Simulation summary

MgPt6Ta [Cmmm] by EAM (force field) -> cell volume per atom 15.8 A^3/atom
CuInMgSn [P3m1] by DFT-HSE06 -> lowest zone-center optical phonon frequency (negative if imaginary) 83.21 cm^-1
AlI4Y [C2/m] by rVV10 (remark: without LO-TO splitting) -> ω_max(Γ) 187 cm^-1
InPtAl5 [P4/mmm] by DFT-PBEsol -> D(E) averaged from about 0.2 eV below to about 0.2 eV above EF 0.402 states/eV per atom
Fe2OsP8Ru [C2/m], uniaxially strained by +2% along [001] by SevenNet-0+D3(BJ) (machine-learned potential) -> lowest zone-center optical phonon frequency (negative if imaginary) -156.3 cm^-1
ScIrRhAl [I-4m2] by DFT-HSE06 -> cell volume per atom 14.7 A^3/atom
InVO4 (indium vanadate) [Cmcm] by TASK -> computed smallest valence-to-conduction band gap at the same k-point 4.042 eV
N6Ti2Y3Zr [C2/m] by DFT-HSE06 -> cell volume per atom 12.1 A^3/atom
Au2CaSrZn [Imm2], uniaxially strained by -1% along [001] by r2SCAN-L -> D(E) averaged from about 0.2 eV below to about 0.2 eV above EF 0.444 states/eV per atom
WC-type ruthenium monoboride by BLYP -> cell volume per atom 10.7 A^3/atom
Ba2O6ScTa [P4/mmm] by SevenNet-0 (machine-learned potential) -> elastic stiffness c44 88.25 GPa, ν_VRH 0.248, longitudinal acoustic velocity (polycrystalline average) 6.104 km s⁻¹, S-wave velocity of the polycrystalline material 3.535 km s⁻¹, elastic-constant Debye temperature TD 479.9 K
GePt4Si3 [Pm], uniaxially strained by -2% along [001] by DFT-r2SCAN -> cell volume per atom 15.3 A^3/atom
PbSeTeZn [Cc] by DFT-PBEsol (remark: doubtful) -> average high-frequency dielectric constant 14.16, direction-averaged n(0) 3.763
Br4K2NaRb [P2/m], (001) in-plane biaxial strain of +1.5% by DFT-r2SCAN (remark: without LO-TO splitting) -> ω_max(Γ) 145 cm^-1
H2Mg2Te [I4/mmm] by DFT-r2SCAN -> density 4.040 g/cc, average nearest-neighbor distance 2.296 Å, unit-cell edge length a 3.635 Å, lattice parameter c 11.09 Å, avg. NN distance at the Mg site (4 neighbors) 2.095 Å
HfO4Sn [Cmmm] by PBEsol on HSE06 bands with spin–orbit coupling -> electron mobility (directional average, 300 K) 187.6 cm²/Vs, average electron mobility in the strained plane at 300 K 175.0 cm²/Vs, electron mobility perpendicular to the strained plane at 300 K 212.7 cm²/Vs
AlAs4In3 [R3m], uniaxially strained by +1.6% along [11-20] by r2SCAN+D4 -> ΔE vs. the undeformed cell 1.784 meV/atom, σ_uniaxial (tensile > 0) 1.327 GPa
C3Mo4 [Cmmm] by SCAN+rVV10 -> cell volume per atom 11.1 A^3/atom
Al3As5Ga2 [Cm], uniaxially strained by -2.4% along [100] by SevenNet-0 (machine-learned potential) -> lowest zone-center optical phonon frequency (negative if imaginary) 74.38 cm^-1
AlCuIn4Se8 [P-42m] by PET-OMAD-S (machine-learned potential) -> cell volume per atom 26.6 A^3/atom
CIN [R3m] by HSE12 -> computed Eg 6.16 eV
CuRh2Si2 [P4/mbm] by DFT-r2SCAN -> cell volume per atom 13.1 A^3/atom
Al2GaP2Sb [I-4m2], under uniaxial strain of -3.6% in the [001] direction, other dimensions fixed by DFT-r2SCAN -> ΔE vs. the undeformed cell 11.43 meV/atom, σ_uniaxial (tensile > 0) -4.370 GPa
Al7P2Sb5 [R3m], lattice parameters set to Ga7P2Sb5 values by DFT-r2SCAN -> average nearest-neighbor distance 2.527 Å, avg. NN distance at the Al site (4 neighbors) 2.579 Å